{"compound": "C10H8N2S2", "space_group": "P21/c", "system": "at a pressure of 4.5 GPa", "method": "HSE06+D3", "cell length a [Å]": 7.987, "b-axis lattice constant [Å]": 6.163, "c lattice constant [Å]": 8.715, "theoretical density [g cm⁻³]": 1.872, "mean NN distance [Å]": 1.232, "min. S–1NN distance [Å]": 1.710}
{"compound": "SrCoCuZn", "space_group": "R3m", "method": "DFT (PBEsol)", "N(E) within ~0.2 eV of EF [states/eV per atom]": 0.764, "average band velocity magnitude at EF [10⁵ m/s]": 3.068, "spin polarisation of the electronic states near the Fermi level [%]": -18.54, "highest spin moment of any atom [μ_B]": 0.409}
{"compound": "Sn4C2AsSe", "space_group": "P-6m2", "method": "hybrid DFT (HSE06)", "mean atomic volume [Å³ per atom]": 18.5}
{"compound": "Mg4Pt2GaGe", "space_group": "P-6m2", "method": "hybrid DFT (HSE06)", "calculated band gap Eg [eV]": 0.00}